formula  system  method  remark  result
bimolecular gas-phase exchange ReCl5 + SiH2Cl2 → ReHCl4 + SiHCl3  -  ωB97X-D3(BJ)  -  reaction entropy at 298 K and 1 bar 13.8 J/(mol K); zero-point contribution to the reaction enthalpy 0.0 kJ/mol
gas-phase abstraction Rh(MeCp)(chd) + CH3 → Rh(cyclo[CH2CHCHCHCHCH])(MeCp) + CH4  chd: 1,3-cyclohexadiene  ωB97X-D3(BJ)  -  reaction entropy at 298 K and 1 bar 5.5 J/(mol K); zero-point contribution to the reaction enthalpy 4.2 kJ/mol
gas-phase reaction MoOF4 + SiH3NHSiH3 → MoO(N(SiH3)2)F3 + HF  second reactant: a molecular model of an imide bridge; surface modeled: silicon nitride  ωB97X-D3(BJ)  -  reaction entropy at 298 K and 1 bar -24.5 J/(mol K)
bimolecular gas-phase exchange SiHCl(CH3)2 + SiH4 → SiH2ClCH3 + SiH3CH3  -  ωB97X-D3(BJ)  -  reaction entropy at 298 K and 1 bar 13.7 J/(mol K); zero-point contribution to the reaction enthalpy 2.9 kJ/mol
the gas-phase ligand exchange AlH(CH3)Cl + BH3 → AlH2Cl + BH2CH3  -  ωB97X-D3(BJ)  -  reaction entropy at 298 K and 1 bar 4.4 J/(mol K); zero-point contribution to the reaction enthalpy 1.3 kJ/mol
the gas-phase ligand exchange WH3(O)Cl + AlH3 → WH4(O) + AlH2Cl  -  ωB97X-D3(BJ)  -  reaction entropy at 298 K and 1 bar 16.9 J/(mol K); zero-point contribution to the reaction enthalpy 0.8 kJ/mol
gas-phase protolysis Ti(CH3)2Cp2 + HCl → Ti(CH3)2CpCl + CpH  -  ωB97X-D3(BJ)  -  reaction entropy at 298 K and 1 bar 62.5 J/(mol K); zero-point contribution to the reaction enthalpy -0.6 kJ/mol
gas-phase abstraction SiH(N(CH3)2)3 + Br → Si(N(CH3)2)3 + HBr  -  ωB97X-D3(BJ)  -  reaction entropy at 298 K and 1 bar 43.9 J/(mol K); zero-point contribution to the reaction enthalpy -9.4 kJ/mol
the gas-phase abstraction Al(CH3)3 + F → Al(CH2)(CH3)2 + HF  -  ωB97X-D3(BJ)  -  reaction entropy at 298 K and 1 bar 23.6 J/(mol K); zero-point contribution to the reaction enthalpy -8.0 kJ/mol
the gas-phase ligand exchange ScHCl2 + AlH3 → ScH2Cl + AlH2Cl  -  ωB97X-D3(BJ)  -  reaction entropy at 298 K and 1 bar 11.1 J/(mol K); zero-point contribution to the reaction enthalpy -1.4 kJ/mol
the gas-phase reaction Hf(CH3O)3Cp + Si(OH)(CH3)(OSiH3)2 → Hf(OSi(CH3)(OSiH3)2)(CH3O)2Cp + CH3OH  second reactant: a molecular model of a silanol beside a methyl; surface modeled: a low-k organosilicate  ωB97X-D3(BJ)  -  reaction entropy at 298 K and 1 bar -55.9 J/(mol K)
gas-phase silylation Ir(acac)(CO)2 + Si2Cl6 → Ir(SiCl3)(CO)2 + SiCl3OC(CH3)(CHC(CH3)(O))  acac: acetylacetonate  ωB97X-D3(BJ)  an atom bridges the metal and another atom in the product  reaction entropy at 298 K and 1 bar 21.0 J/(mol K); zero-point contribution to the reaction enthalpy -2.0 kJ/mol
gas-phase oxidative addition WCp2 + GeH4 → WH(GeH3)Cp2  -  ωB97X-D3(BJ)  -  reaction entropy at 298 K and 1 bar -162.6 J/(mol K); zero-point contribution to the reaction enthalpy 15.3 kJ/mol
gas-phase ligand exchange Ni(dmap)2 + SiH(CH3)3 → NiH(dmap) + Si(CH3)3(OCH(CH2N(CH3)2)(CH3))  dmap: 1-dimethylamino-2-propoxide  ωB97X-D3(BJ)  -  reaction entropy at 298 K and 1 bar 65.0 J/(mol K); zero-point contribution to the reaction enthalpy -10.3 kJ/mol
the gas-phase insertion RhH(CO)4 + SiHCl → Rh(SiH2Cl)(CO)4  -  ωB97X-D3(BJ)  -  reaction entropy at 298 K and 1 bar -170.7 J/(mol K); zero-point contribution to the reaction enthalpy 11.5 kJ/mol
the gas-phase protolysis Ir(Me-amd)(CO)2 + HI → IrI(CO)2 + HMe-amd  HMe-amd: N,N'-dimethylacetamidine, Me-amd: N,N'-dimethylacetamidinate  ωB97X-D3(BJ)  -  reaction entropy at 298 K and 1 bar 45.5 J/(mol K); zero-point contribution to the reaction enthalpy 13.8 kJ/mol